First-principles data

We ran GAM on TaCuAl [Imma] and found that its density of states within about 0.2 eV of the Fermi energy is 0.548 states/eV per atom.
When AuBa2 [Amm2, no. 38] is calculated with LAK, the density of states within about 0.2 eV of the Fermi energy is 0.834 states/eV per atom and the average band velocity magnitude at E_F is 3.676 10⁵ m/s.
We ran optB88-vdW on rock-salt titanium carbide [Fm-3m, no. 225] and found that its density of states within about 0.2 eV of the Fermi energy is 0.147 states/eV per atom.
When RhBa2 [P63mc, no. 186] is calculated with BEEF-vdW, the density of states within about 0.2 eV of the Fermi energy is 0.702 states/eV per atom.
When La2AuAg3 [Pmm2] (at 2 GPa) is calculated with OFR2, the density of states within about 0.2 eV of the Fermi energy is 0.830 states/eV per atom.
We ran r2SCAN+rVV10 on AuRuO3 [Pmmm, no. 47] and found that its density of states within about 0.2 eV of the Fermi energy is 0.333 states/eV per atom.
We ran DFT (r2SCAN) on Ta2Hf2CN3 [P3m1, no. 156] (at the lattice parameters of Hf2Zr2CN3) and found that its density of states within about 0.2 eV of the Fermi energy is 0.353 states/eV per atom.
We ran hybrid DFT (HSE06) on RuTa5 [C2/m, no. 12] and found that its density of states within about 0.2 eV of the Fermi energy is 0.557 states/eV per atom, its G_H is 92.81 GPa, its polycrystalline Young's modulus (Hill) is 245.4 GPa, its Voigt-Reuss-Hill Poisson ratio ν_VRH is 0.322, its speed of sound (longitudinal, polycrystalline) is 4.664 km/s and its transverse wave speed c_T in a polycrystalline solid is 2.388 km/s.
We ran DFT-LDA on MoNi2 [Fd-3m] (on the lattice of NbNi2) and found that its density of states within about 0.2 eV of the Fermi energy is 1.452 states/eV per atom and its maximum local spin moment is 0.000 μB.
We ran DFT-LDA on alpha-tin monoxide (-1% [110] uniaxial strain) and found that its density of states within about 0.2 eV of the Fermi energy is 0.048 states/eV per atom.
When Au2HfSc2 [P-3m1, no. 164] is calculated with HSEsol, the density of states within about 0.2 eV of the Fermi energy is 0.502 states/eV per atom.
We ran DFT (PBEsol) on MgLaNi2Bi2 [P-3m1] and found that its density of states within about 0.2 eV of the Fermi energy is 0.573 states/eV per atom.